{"formula": "adsorbed F₂ on bare Ni(111)", "case": "coverage 1.20 per nm², reacted: split into 2 × F (on Ni), 1 F-F bond opened", "xc": "rev-vdW-DF2", "length of the shortest adsorbate-to-surface F-Ni bond [Å]": 1.99}